Computed values

## gas-phase reaction Al(CH3)Cl2 → AlCl + CH3Cl
ωB97M-V//PBE0-D3(BJ) results
remark: this method missed its lab check on main-group barriers; the program warned about an electronic state
activation enthalpy at 298 K (one step): 433.0 kJ/mol

## the gas-phase addition MoOF4 + HCl → Mo(OH)ClF4
PW6B95-D3(BJ)//ωB97X-D3(BJ) results
remark: not checked against measurements
H(TS) − H(separated reactants) at 298 K on the singlet (S = 0) surface: 106.1 kJ/mol

## gas-phase reaction GeH3(NHMe) → GeH4 + HN=CH2
CCSD(T)//PBE0-D3(BJ) results
remark: not checked against measurements
enthalpy of activation at 298 K (one step): 349.2 kJ/mol

## gas-phase reaction Sn(OEt)2 → Sn(OH)(OEt) + C2H4
ωB97M(2)//PBE0-D3(BJ) results
remark: not checked against measurements
enthalpy of activation at 298 K (one step): 259.8 kJ/mol

## gas-phase reaction AlCl3 + H2S → AlCl2(SH) + HCl
CCSD(T)//ωB97M-V results
remark: not checked against measurements; the saddle lies below the separated products; the barrier from the reactants' complex may be much higher
ΔH^‡ at 298 K for one step, referenced to isolated reactants: 18.9 kJ/mol

## gas-phase protolysis Ir(EtCp)(cod) + HI → Ir(cod)I + EtCpH, EtCpH: 1-ethylcyclopentadiene, cod: 1,5-cyclooctadiene
PBE0-D3(BJ)//ωB97X-D3(BJ) results
remark: the same calculation in ωB97M-V missed its lab check on activation energies; the saddle lies below the separated products
H(TS) − H(separated reactants) at 298 K on the singlet (S = 0) surface: 49.1 kJ/mol

## gas-phase silylation Mo(CH2CHCH2)Cp(CO)2 + SiH4 → Mo(SiH3)Cp(CO)2 + CH3CHCH2
PW6B95-D3(BJ)//ωB97X-D3(BJ) results
remark: not checked against measurements; part of the path wasn't followed, so the barrier may be higher
H(TS) − H(separated reactants) at 298 K on the singlet (S = 0) surface: 115.2 kJ/mol

## gas-phase reaction TiCp(NMe2)3 + H2 → TiCpH(NMe2)2 + HNMe2
ωB97M(2)//PBE0-D3(BJ) results
remark: not checked against measurements
ΔH^‡ at 298 K for one step, referenced to isolated reactants: 123.5 kJ/mol

## gas-phase reaction Hf(NMe2)3(OEt) → HfH(NMe2)3 + MeCHO
r2SCAN-D4//PBE0-D3(BJ) results
remark: not checked against measurements; the saddle lies below the separated products; a lower saddle may have been missed
enthalpy of activation at 298 K (one step): 207.8 kJ/mol

## protolytic elimination of HBr from SiBr4 + N2H4 to form SiBr3NHNH2 in the gas phase
r2SCAN-D4//ωB97X-D3(BJ) results
remark: the same calculation in ωB97M-V missed its lab check on activation energies
H(TS) − H(separated reactants) at 298 K on the singlet (S = 0) surface: 26.3 kJ/mol

## gas-phase insertion SiH(N(CH3)2)3 + SiH2 → CH3N(CH3)Si(N(CH3)2)(SiH3)N(CH3)CH3
ωB97M-V//ωB97X-D3(BJ) results
remark: this method missed its lab check on activation energies
H(TS) − H(separated reactants) at 298 K on the singlet (S = 0) surface: -67.5 kJ/mol

## gas-phase protolysis Ir(C2H4)2Cp + N2H4 → Ir(NH2NH)(C2H4)2 + CpH
r2SCAN-D4//ωB97X-D3(BJ) results
remark: the same calculation in ωB97M-V missed its lab check on activation energies; the saddle lies below the separated products
H(TS) − H(separated reactants) at 298 K on the singlet (S = 0) surface: 101.4 kJ/mol

## gas-phase reaction BiF3 + NH3 → BiF2(NH2) + HF
r2SCAN-D4//PBE0-D3(BJ) results
remark: not checked against measurements; the saddle lies below the separated products; the barrier from the reactants' complex may be much higher
ΔH^‡ at 298 K for one step, referenced to isolated reactants: 1.5 kJ/mol

## gas-phase reaction SeH(OEt) → Se + EtOH
ωB97M-V//PBE0-D3(BJ) results
remark: not checked against measurements; the products need a change of spin
enthalpy of activation at 298 K (one step): 169.0 kJ/mol
single-step Gibbs free energy barrier at 298 K and 1 bar: 170 kJ/mol
single-step Gibbs free energy barrier at 500 K and 1 bar: 171 kJ/mol
single-step Gibbs free energy barrier at 700 K and 1 bar: 173 kJ/mol

## gas-phase reaction BCl2(NHiPr) → BCl2(NH2) + propene
ωB97M-V//PBE0-D3(BJ) results
remark: not checked against measurements
enthalpy of activation at 298 K (one step): 322.9 kJ/mol
single-step Gibbs free energy barrier at 298 K and 1 bar: 319 kJ/mol
single-step Gibbs free energy barrier at 500 K and 1 bar: 317 kJ/mol
single-step Gibbs free energy barrier at 700 K and 1 bar: 314 kJ/mol

## gas-phase reaction Si(CH3)2(N(CH3)2)2 + Si(OH)2(OSiH3)2 → Si(CH3)2(N(CH3)2)(OSi(OH)(OSiH3)2) + HN(CH3)2, second reactant: a molecular model of a geminal silanol; surface modeled: silica
PBE0-D3(BJ)//ωB97X-D3(BJ) results
remark: not checked against measurements; part of the path wasn't followed, so the barrier may be higher
H(TS) − H(separated reactants) at 298 K on the singlet (S = 0) surface: 21.8 kJ/mol

## the gas-phase oxidative addition Ir(EtCp) + H2O → IrH(EtCp)(OH)
r2SCAN-D4//ωB97X-D3(BJ) results
remark: the same calculation in ωB97M-V missed its lab check on activation energies; strong spin-orbit coupling is left out
H(TS) − H(separated reactants) at 298 K on the singlet (S = 0) surface: -75.9 kJ/mol

## gas-phase reaction Ta(iBu)F4 → TaHF4 + Me2C=CH2
r2SCAN-D4//PBE0-D3(BJ) results
remark: not checked against measurements; the saddle lies below the separated products
enthalpy of activation at 298 K (one step): 108.6 kJ/mol

## gas-phase reaction RhCp(C2H4)2 + NH3 → Rh(NH2)(C2H4)2 + CpH
CCSD(T)//PBE0-D3(BJ) results
remark: not checked against measurements; the saddle lies below the separated products; the barrier from the reactants' complex may be much higher
ΔH^‡ at 298 K for one step, referenced to isolated reactants: 168.5 kJ/mol

## gas-phase reaction Ag(NEt2) → Ag(NHEt) + C2H4
ωB97M-V//PBE0-D3(BJ) results
remark: not checked against measurements; the program warned about an electronic state
enthalpy of activation at 298 K (one step): 224.6 kJ/mol
single-step Gibbs free energy barrier at 298 K and 1 bar: 224 kJ/mol
single-step Gibbs free energy barrier at 500 K and 1 bar: 223 kJ/mol
single-step Gibbs free energy barrier at 700 K and 1 bar: 222 kJ/mol

## gas-phase reaction Sc(Me-amd)3 → Sc(CH3NC(CH3)NCH2)(Me-amd) + HMe-amd, HMe-amd: N,N'-dimethylacetamidine, Me-amd: N,N'-dimethylacetamidinate
PBE0-D3(BJ) results
remark: the same calculation in ωB97M-V missed its lab check on main-group barriers; the saddle lies below the separated products; a bond opens before this saddle, over an unknown barrier
activation enthalpy at 298 K (one step): 188.7 kJ/mol
ΔS‡(298 K, 1 bar), single step: -42 J/(mol K)

## gas-phase reaction Ga(OEt)3 + H2O → Ga(OH)(OEt)2 + EtOH
ωB97M(2)//PBE0-D3(BJ) results
remark: not checked against measurements; the saddle lies below the separated products; the reactants first form a complex; the barrier from the reactants' complex may be much higher
ΔH^‡ at 298 K for one step, referenced to isolated reactants: -33.0 kJ/mol

## the gas-phase reaction Zr(OtBu)4 + NH3 → Zr(NH2)(OtBu)3 + tBuOH
ωB97M(2)//PBE0-D3(BJ) results
remark: not checked against measurements; the saddle lies below the separated products; the barrier from the reactants' complex may be much higher
ΔH^‡ at 298 K for one step, referenced to isolated reactants: 39.0 kJ/mol

## gas-phase reaction AlH2(SMe) → AlH + MeSH
ωB97M-V//PBE0-D3(BJ) results
remark: not checked against measurements; the program warned about an electronic state
enthalpy of activation at 298 K (one step): 268.9 kJ/mol
single-step Gibbs free energy barrier at 298 K and 1 bar: 268 kJ/mol
single-step Gibbs free energy barrier at 500 K and 1 bar: 267 kJ/mol
single-step Gibbs free energy barrier at 700 K and 1 bar: 266 kJ/mol

## the gas-phase oxidative addition Ru(C6H6) + H2O → RuH(C6H6)(OH)
r2SCAN-D4//ωB97X-D3(BJ) (ωB97X-V for some structures) results
remark: the same calculation in ωB97M-V missed its lab check on activation energies
H(TS) − H(separated reactants) at 298 K on the singlet (S = 0) surface: -5.0 kJ/mol

## the gas-phase reaction Al(CH3CH(CH3)O)(CH3)2 + Si(OH)2(OSiH3)2 → Al(OSi(OH)(OSiH3)2)(CH3CH(CH3)O)(CH3) + CH4, second reactant: a molecular model of a geminal silanol; surface modeled: silica
ωB97M-V//ωB97X-D3(BJ) results
remark: not checked against measurements
H(TS) − H(separated reactants) at 298 K on the singlet (S = 0) surface: -43.7 kJ/mol

## gas-phase reaction InCl2(NEtMe) → InCl2(NHMe) + C2H4
ωB97M-V results
remark: not checked against measurements
enthalpy of activation at 298 K (one step): 280.3 kJ/mol
single-step Gibbs free energy barrier at 298 K and 1 bar: 279 kJ/mol
single-step Gibbs free energy barrier at 500 K and 1 bar: 278 kJ/mol
single-step Gibbs free energy barrier at 700 K and 1 bar: 278 kJ/mol
one-step activation entropy at 298 K and 1 bar: 5 J/(mol K)

## gas-phase reaction ZnMe(NEt2) → ZnHMe + EtN=CHMe
ωB97M-V//PBE0-D3(BJ) results
remark: not checked against measurements
enthalpy of activation at 298 K (one step): 170.0 kJ/mol
single-step Gibbs free energy barrier at 298 K and 1 bar: 170 kJ/mol
single-step Gibbs free energy barrier at 500 K and 1 bar: 169 kJ/mol
single-step Gibbs free energy barrier at 700 K and 1 bar: 168 kJ/mol

## the gas-phase reaction WO2I2 + SiH4 → WO2HI + SiH3I
ωB97M-V//PBE0-D3(BJ) results
remark: not checked against measurements
ΔH^‡ at 298 K for one step, referenced to isolated reactants: 111.1 kJ/mol
Δ‡G (one step, 298 K, 1 bar, from separated reactants): 152 kJ/mol
Δ‡G (one step, 500 K, 1 bar, from separated reactants): 182 kJ/mol
Δ‡G (one step, 700 K, 1 bar, from separated reactants): 212 kJ/mol

## gas-phase reaction HfCpCl3 + Si(CH3)(OSiH3)3 → Hf(CH3)Cl3 + Si(OSiH3)3(cyclo[CHCHCHCHCH]), second reactant: a molecular model of a methyl; surface modeled: a low-k organosilicate
ωB97M-V//ωB97X-D3(BJ) results
remark: not checked against measurements; another of the model's groups binds in the highest saddle, which may lie too low; part of the path wasn't followed, so the barrier may be higher
H(TS) − H(separated reactants) at 298 K on the singlet (S = 0) surface: 223.9 kJ/mol

## oxidative addition step Ir(acac)(CO)2 (g) + HI (g) → IrH(acac)I(CO)2 (g), acac: acetylacetonate
PBE0-D3(BJ)//ωB97X-D3(BJ) results
remark: the same calculation in ωB97M-V missed its lab check on activation energies
H(TS) − H(separated reactants) at 298 K on the singlet (S = 0) surface: 13.6 kJ/mol

## gas-phase reaction Al(Me-amd)(CH3)2 → AlH(CH3)2 + CH3NC(CH3)NCH2, Me-amd: N,N'-dimethylacetamidinate
optB88-vdW//ωB97M-V results
remark: the same calculation in ωB97M-V missed its lab check on main-group barriers; the saddle lies below the separated products; a bond opens before this saddle, over an unknown barrier
activation enthalpy at 298 K (one step): 176.1 kJ/mol